W<sub>2</sub>SeS<sub>3</sub> (Pm), rhenium substituting for tungsten (Re<sub>W</sub>), 1b (0.49, 0.5, 1.0)
functional: r²SCAN+rVV10 with HSE06 band edges
E(0/1+) - E<sub>VBM</sub>: 1.00 eV
E<sub>CBM</sub> - E(0/1+): 0.53 eV